DFT results

* RbLa(CN₂)₂ in R-3m, #166: r2SCAN+rVV10 D_calc 3.38 g/cm3, decomposition energy (negative if stable) 76 meV per atom, cohesive energy per atom 5.72 eV atom⁻¹
* KMn₄As₃ in P4/mmm, #123: r2SCAN+rVV10 electron effective mass 2.35 m₀
* KP7 in P21/m, start: r²SCAN: GW (G₀W₀@r2SCAN) calculated E_gap 2.6 eV
* rutile GeO2 in P42/mnm: DFT-r2SCAN D_calc 6.22 g/cm3, decomposition energy (negative if stable) -472 meV per atom, cohesive energy per atom 5.00 eV atom⁻¹; vs observed: density = 6.2777 g/cm³ (rutile, 298 K, X-ray density), cohesive energy = 4.9919 eV per atom (tetragonal, 0 K)
* LiNi₂Ga₃ in P6/mmm, #191: DFT-r2SCAN modulus of elasticity in shear 47 GPa, Young's modulus of elasticity 122 GPa
* BaPd₂Ge in Pmmn, #59: DFT-PBEsol room-temperature resistivity 24 μΩ cm
* SrSbTe2 in P4/mmm: r2SCAN+rVV10, from the optical spectrum conduction-electron plasma energy 6.76 eV
* MgPd₂Al in Fm-3m, #225: DFT-r2SCAN heat of formation -0.8 eV atom⁻¹